Calculated properties

W3GeSi5 (Imm2), +1.6% biaxial strain in the (001) plane
functional: PBE
E(ε) − E(0): 10.22 meV/atom
mean in-plane stress σ∥ (positive = tensile): 7.256 GPa

intermetallic Fe2CoPt (R3m)
functional: BLYP
DOS within ~0.2 eV of EF: 0.880 states/eV per atom
mean Fermi speed: 3.097 10⁵ m/s
spin polarisation in the vicinity of the Fermi level: -60.83 %
maximum local spin moment: 2.832 μ_B

indium aluminum oxide In3AlO6 (R3)
functional: HSE06@PBE
calculated band gap: 3.1 eV

barium scandium indium silicide BaScInSi2 (Cmmm), +2.4% biaxial strain in the (001) plane, other dimensions held
functional: PBE
DOS within ~0.2 eV of EF: 0.520 states/eV per atom
mean in-plane stress σ∥ (positive = tensile): 2.234 GPa

high-temperature clinoenstatite (MgSiO3), -0.75% biaxial strain in the (001) plane
functional: HSE06@PBE
calculated smallest direct gap: 6.513 eV
experiment: unstrained MgSiO3 (enstatite, Pbca): band gap 8.8 eV (300 K, normal-incidence specular reflectance)

WMoAsP (Pmm2)
functional: PBE
unit-cell edge length a: 3.290 Å
length of lattice vector b: 13.19 Å
lattice parameter c: 5.711 Å
density: 10.34 g/cm^3
average nearest-neighbor distance ⟨dNN⟩: 2.499 Å
shortest W–neighbor distance in the first coordination shell: 2.463 Å

Ba2ZrTiO6 (P4/mmm), +3% uniaxial strain along [001]
functional: r2SCAN+rVV10
E(ε) − E(0): 9.900 meV/atom
uniaxial tensile stress (negative in compression): 7.401 GPa

tin iron niobium oxide Sn2FeNbO6 (Pmm2), +0.8% uniaxial strain along [010]
functional: rev-vdW-DF2
maximum distance from Sn to its first-shell neighbors: 2.666 Å
mean transverse normal strain: -0.357 %

SnZn3O4 (P3m1)
functional: LAK
remark: doubtful: it includes the strain energy of another functional's geometry
formation energy from the elements: -1.5 eV per atom

NaH6SO6F (R3)
functional: SevenNet-0 (machine-learned potential)
incompressibility: 46 GPa

CdI2-type TiTe2
functional: optB88-vdW
DOS within ~0.2 eV of EF: 0.448 states/eV per atom
mean Fermi speed: 3.698 10⁵ m/s

In2SeS (P-6m2)
functional: vdW-DF-C09
formation energy from the elements: -0.6 eV per atom